Computed values

ordered Ga0.5Al0.5P in Ima2; PBEsol; length of lattice vector a: 7.715 Å; b-axis lattice constant: 7.715 Å; lattice constant c: 10.91 Å; mass density: 3.245 g/cm^3; average nearest-neighbor distance ⟨d_NN⟩: 2.361 Å
WVSi in I4mm; RPBE+SOC; DOS near E_F (about ±0.2 eV): 0.828 states/eV per atom; average Fermi velocity: 3.560 10⁵ m/s
ordered Sc0.75Al0.25N in Pmmm; PBEsol; energy relative to the I4/mmm ordering: -17.99 meV/atom
Ge2 La1 Ru2 in I4/mmm; PBE; c-axis resistivity–mean free path product: 9.938 10⁻¹⁶ Ω m²
C1 N3 Ti8 in C222; LDA; average volume per atom: 12.3 Å³ per atom
Se1 Tl1 in P63/mmc, initially wurtzite; MS2 (remark: doubtful: it includes the strain energy of another functional's geometry); ΔE relative to I4/mcm: 105.8 meV/atom
S1 Se1 Sn1 in Cm, +1% uniaxial strain parallel to [010]; PBE+D3(BJ); maximum distance from Sn to its first-shell neighbors: 2.722 Å
ordered Sn0.5Si0.5HfO4 in Pm; WC; calculated bandgap: 2.52 eV